Calculated properties

Compound, Space group, System, Theory, Remark, Result
Mn₃S₂Se, No. 119, (001) plane strained biaxially by -1.2%, GGA-PBE, not the ground state, average volume per atom 23 Å3/atom
HfW intermetallic, No. 123, -, GGA-PBE, -, density of states within about 0.2 eV of the Fermi energy 1.018 states/eV per atom; average Fermi velocity 4.769 10⁵ m/s
MoSeTe, No. 160, [11̄00]–[0001] shear strain: +1.5%, PBE+D3(BJ), without LO-TO splitting, ω_max(Γ) 318 cm^-1
titanium vanadium niobium oxide (TiV₂NbO₈), No. 35, -, AM05, -, total magnetic moment per atom 0.2 μB/atom
gallium aluminum oxide (GaAlO₃), No. 8, (100) plane strained biaxially by -2%, GGA-PBE, -, longest O–neighbour distance in the first coordination sphere 2.076 Å; perpendicular strain ε⊥ along the (100) normal 2.292 %
barium scandium tantalum oxide (Ba₂ScTaO₆), No. 25, -, rSCAN, -, electron effective mass m* 0.60 m₀
CoGa₄ intermetallic, No. 229, -, rVV10, doubtful: it includes the strain energy of another functional's geometry, E_form -0.1 eV/atom
cubic NiO, -, -, WC, -, total magnetic moment per atom 0.8 μB/atom